Compound  Symmetry  Case  Method  Remark  Result
TiSi₂ (titanium disilicide)  Fddd  point defect Pd(Si), with a the shortest axis and c the longest  RPBE  not checked against measurements  E_f − E_f,min for Pd sites, Ti-rich limit bounded by zero native defect formation energy 0.00 eV; E_f − E_f,min for Pd sites, Si-rich limit bounded by zero native defect formation energy 3.82 eV; ΔEf relative to the most stable Pd site (midpoint chemical potentials) 1.30 eV
NiSi (nickel monosilicide)  Pnma  point defect Pd(Ni)  r²SCAN  not checked against measurements  E_f − E_f,min for Pd sites, Ni-rich limit bounded by zero native defect formation energy 0.35 eV; E_f − E_f,min for Pd sites, Si-rich limit bounded by zero native defect formation energy 0.00 eV; ΔEf relative to the most stable Pd site (midpoint chemical potentials) 0.00 eV
CoSi  P213  Pd on Co's site  RPBE  not checked against measurements  E_f − E_f,min for Pd sites, Co-rich limit bounded by zero native defect formation energy 0.47 eV; E_f − E_f,min for Pd sites, Si-rich limit bounded by zero native defect formation energy 0.00 eV; ΔEf relative to the most stable Pd site (midpoint chemical potentials) 0.00 eV
CoSi₂ (cobalt disilicide)  Fm-3m  point defect Pd(Si)  r²SCAN  not checked against measurements  E_f − E_f,min for Pd sites, Co-rich limit bounded by zero native defect formation energy 1.16 eV; E_f − E_f,min for Pd sites, Si-rich limit bounded by zero native defect formation energy 2.57 eV; ΔEf relative to the most stable Pd site (midpoint chemical potentials) 1.86 eV
CuAl₂ (copper dialuminide)  I4/mcm  point defect Pd(Al)  RPBE  not checked against measurements  E_f − E_f,min for Pd sites, Cu-rich limit bounded by zero native defect formation energy 0.07 eV; E_f − E_f,min for Pd sites, Al-rich limit bounded by zero native defect formation energy 1.21 eV; ΔEf relative to the most stable Pd site (midpoint chemical potentials) 0.64 eV